Computed values

Crystal & Symmetry & Theory & ΔE$_f$ [eV atom⁻¹] \\
\hline
VMn & P4/nmm, No. 129 & PBE & -0.11 \\